compound & symmetry & system & functional & result \\
\hline
Pb3Ge5 & Amm2, #38 & - & HSEsol+SOC & DOS near EF (about ±0.2 eV) 0.080 states/eV per atom \\
GeSi6C & P-42m, #111 & - & r²SCAN & DOS near EF (about ±0.2 eV) 0.033 states/eV per atom \\
LaZn3 & Pmmn, #59 & on the lattice of LaAl3 & HSE12s & DOS near EF (about ±0.2 eV) 0.738 states/eV per atom \\
NbWMoC3 & Cm & - & r²SCAN & DOS near EF (about ±0.2 eV) 0.470 states/eV per atom; Drude plasma energy ħω_p averaged over directions 4.168 eV; mean ρ0 × λ over crystal directions 12.20 10⁻¹⁶ Ω m² \\